Simulation summary

formula  space group  system  lab value  method  remark  result
La2Ni2Ga (100) surface  P4/mbm  slab thickness = 7.2 Å  -  HSE06  -  work function Φ 2.51 eV
InSiTe3  -  freestanding sheet  -  HISS  -  ionisation energy 5.95 eV
NbVCu4  C2/m  -  -  PET-OMat-S (machine-learned potential)  -  mixing energy relative to NbCu2 and VCu2 in the Immm structure 1.355 meV atom⁻¹
MgZn5S5Se  Pm  Au substituting for Zn (site 3 of 5), 1 in 20  -  PBEsol  doubtful: the moment doesn't fit the electron count, so bands are partly filled on this k-mesh  net spin magnetic moment per cell 0.749 μB; maximum site-projected spin moment 0.154 μB
Hf3SnS8  P2/m  La_Hf center (site 1 of 2), 1 of 6 replaced  -  rVV10  doubtful  net spin magnetic moment per cell 0.322 μB; maximum site-projected spin moment 0.066 μB
SrFeRhAs2  I-4m2  (100) surface, 4.0 Å film  -  r2SCAN  -  mean distance to the closest neighbouring atom 2.527 Å; vertical distance between the film's topmost and bottommost nuclei 3.841 Å; minimum atomic pair distance r_min 2.349 Å
CaTiN2  Pmmn  P_N center (6-fold site), 1 of 16 replaced  -  MS-B86bl  -  computed widest DOS gap near the Fermi level EF 0.869 eV; computed E_LUMO − E_HOMO 0.869 eV
Mg2LaZn4  I4/mmm  neutral La_i center, 28-atom supercell, elemental reference states  -  r2SCAN  -  defect formation energy 5.03 eV
PdAu2In6  Immm  -  -  PBEsol  -  frequency of the lowest Γ-point optical mode (negative values denote imaginary frequencies) 46.20 cm^-1
ordered Ti0.5Zr1.5Pd  P4mm  -  -  r2SCAN  -  incompressibility 134 GPa
La3BiIn4O12  Pm  -  -  HSE06@PBE  -  computed band gap 4.13 eV
LiIrBi2O6  R3  Si_Bi center (site 2 of 2), 1 of 6 replaced  -  PBEsol  -  density of states N(E) averaged over approximately EF ± 0.4 eV 0.445 states/eV per atom
Au3Ag4Sn2  C2/m  (001) surface, 16.7 Å film  -  r2SCAN  -  surface energy per unit area 0.91 J m-2
VCoAs (001) surface  Pnma  slab thickness = 6.8 Å  -  PBEsol  -  mean distance to the closest neighbouring atom 2.340 Å; vertical distance between the film's topmost and bottommost nuclei 5.704 Å; minimum atomic pair distance r_min 2.251 Å
Pd4Au5  -  (001)-cut slab, thickness ≈ 12 Å, indexed as {100} in the underlying cubic cell  -  PBEsol  -  computed band gap 0.00 eV
SrPdSi3 (100) surface  I4mm  slab thickness = 10.7 Å  -  LDA  doubtful  density of states N(E) averaged over approximately EF ± 0.2 eV 0.370 states/eV per atom
In2Ga6AsSb7  Cm  neutral V_Ga center (site 4 of 6), 48-atom supercell, elemental reference states  -  PET-OMat-S (machine-learned potential)  -  defect formation energy 1.47 eV
BaCaLa  P4/nmm  (100) surface, 5.9 Å film  -  PBEsol  -  work function Φ 2.69 eV
Zn3S2Se (110) surface  Cmc21  slab thickness = 11.3 Å  -  r2SCAN  -  surface energy per unit area 0.45 J m-2
Zr2Nb5C3  R-3m  neutral V_Zr center, 40-atom supercell  -  r2SCAN  -  avg. 1NN radial relaxation around the defect (+ outward, − inward) -0.020 Å; maximum atomic displacement in the host lattice 0.083 Å
InGa3As3Sb  P3m1  Si_Ga center (next to 1 As and 3 Sb), 1 of 12 replaced  -  PBEsol  doubtful  substitution energy E_sub 0.91 eV
Cs2PtI2Br2  Pmm2  -  -  r²SCAN0  -  computed band gap 3.69 eV
ordered In0.8Ga0.2As  I-4  -  In0.8Ga0.2As (alloy, F-43m): band gap 0.51 eV (film, 300 K, direct; epitaxial single crystal on (100) GaAs, n = 1e17-1e18 cm-3, electroreflectance)  PBEsol  -  computed band gap 0.00 eV
barium sulfide  R-3m  neutral V_S center, 32-atom supercell at +0.8% (111) epitaxial strain  -  rSCAN  doubtful: the moment doesn't fit the electron count, so bands are partly filled on this k-mesh  net spin magnetic moment per cell 0.750 μB; maximum site-projected spin moment 0.015 μB